| compound | symmetry | system | functional | remark | result |
|---|---|---|---|---|---|
| (1 0 0) CoCu$_{4}$Al$_{5}$ surface | C2/m, #12 | 10.0 Å film | r2SCAN+rVV10 | - | work function 4.18 eV |
| YSc$_{3}$Ge$_{8}$ | C222, #21 | - | r2SCAN+SOC | doubtful: it includes the strain energy of another functional's geometry | formation energy -0.40 eV per atom |
| TiSnSb | Fddd | (010) surface, 12.1 Å film | PBEsol | - | calculated band gap 0.00 eV |
| (1 1 0) Cd$_{2}$OTe surface | I$\bar{4}$2d, #122 | 4.1 Å film | r²SCAN | - | electron affinity 3.68 eV |
| Fe5Co3PtNi | P4mm | (110) surface, 3.8 Å film | HSE06 | doubtful: it includes the strain energy of another functional's geometry | surface energy 2.29 J/m² |
| SrMgIrGe$_{2}$ | I$\bar{4}$m2, #119 | neutral Ge on the Ir site, 25-atom cell, from the pure elements | r²SCAN | - | formation energy 0.32 eV |
| Al$_{8}$PAs$_{5}$Sb$_{2}$ | Cm, #8 | neutral vacant As site (site 4 of 5), 32-atom cell, from the pure elements | HSE06 | doubtful: it includes the strain energy of another functional's geometry | formation energy 4.15 eV |
| (0 1 0) MoRuAl$_{4}$ surface | Cmmm, #65 | 16.9 Å film | LDA (VWN) | - | density of states within about 0.2 eV of the Fermi level 0.635 states/eV per atom |
| IrIn$_{2}$ | - | (110) film, about 9 Å thick | HSE06 | - | work function 4.30 eV |
| Sc2NiAg | P4/mmm | (110) surface, 9.0 Å film | PBEsol | - | surface energy 1.30 J/m² |
| Rh$_{4}$P$_{4}$SeS$_{3}$ | R3, #146 | - | PBEsol+DMFT | - | largest lasting moment of a d shell in the paramagnet 0.036 μB; largest instantaneous moment of a d shell 1.178 μB |
| SnZnSSe | - | Br-for-Se substitution in a sheet, 25% Br | r²SCAN | - | height between the outermost atoms 5.186 Å; mean distance from the doped site to its 3 nearest neighbours 2.998 Å; change in area per atom -0.106 % |
| A15 Ta$_{3}$Au | - | Pt-for-Au substitution, 1 in 8 | SG4 | - | density of states within about 0.4 eV of the Fermi level 1.090 states/eV per atom |
| Nb$_{3}$Sb | Pm$\bar{3}$n, #223 | neutral Sb on the Nb site, 32-atom cell, Sb-rich | PBEsol | - | formation energy 1.64 eV |
| L12 TiAl$_{3}$ | - | Hf-for-Ti substitution, 1 in 8 | optPBE-vdW | - | density of states within about 0.4 eV of the Fermi level 0.551 states/eV per atom |
| YInBi$_{2}$ | P4/mmm, #123 | - | OFR2 | - | calculated band gap 0.00 eV |
| AuPd$_2$Te$_6$ | P$\bar{3}$1m | v$_{Te}^{×}$, supercell of 27 atoms | HSE06 | doubtful: the cells may differ in a second way, such as a distortion that only some of them made, so their differences needn't come from the stated change | density of states within about 0.4 eV of the Fermi level 0.339 states/eV per atom |
| (11$\bar{2}$0) Ca$_{2}$NH surface | R$\bar{3}$m, #166 | 7.1 Å film | HSE06 | - | calculated band gap 1.94 eV |
| (1 0 0) Cd$_{4}$MnS$_{4}$Se surface | I$\bar{4}$, #82 | 9.2 Å film | HSE06 | - | electron affinity 3.84 eV |
| Ti$_{10}$Sn$_{7}$ | P$\bar{3}$1m, #162 | - | PBEsol | - | formation energy -0.44 eV per atom |
| Ba3AlSn2O9 | P-3m1 | neutral H interstitial, 30-atom cell, from the pure elements | PBEsol | - | formation energy -1.65 eV |
| TaTi4WRu6 | Imm2 | - | r²SCAN | - | formation energy -0.58 eV per atom |
| Sc$_{3}$N$_{2}$ | P$\bar{3}$m1, #164 | P-for-N substitution, 1 in 14 | LDA | - | density of states within about 0.4 eV of the Fermi level 0.404 states/eV per atom |
| AgTaF$_{6}$ | P4$_{2}$/mcm, #132 | Br-for-F substitution (site 1 of 2), 1 in 24 | DD-r2SCANH | - | calculated widest gap near the Fermi level 6.523 eV; calculated gap between filled and empty levels 6.523 eV |